First-principles data

At the r2SCAN+rVV10 level, a neutral Sb atom on As's site in clean InAs(111)B-2×2 (1.92 nm² cell) shows a mean length of the Sb atom's bonds to the host (in an adatom's place) of 2.66 Å, a mean length of the Sb atom's bonds to the host (in the top atomic layer (a site that bears an adatom)) of 2.78 Å, a mean length of the Sb atom's bonds to the host (in the top atomic layer (a threefold site)) of 2.79 Å, a mean length of the Sb atom's bonds to the host (in the third atomic layer) of 2.80 Å and a mean length of the Sb atom's bonds to the host (in the fifth atomic layer) of 2.78 Å.
At the r2SCAN+rVV10 level, a neutral Sb atom on N's site in clean AlN (10-10) (1.23 nm² cell) (remark: includes a rearrangement of the surface) shows a mean length of the Sb atom's bonds to the host (in the top atomic layer) of 2.81 Å, a mean length of the Sb atom's bonds to the host (in the second atomic layer) of 2.76 Å, a mean length of the Sb atom's bonds to the host (in the third atomic layer) of 2.73 Å and a mean length of the Sb atom's bonds to the host (in the fourth atomic layer) of 2.65 Å.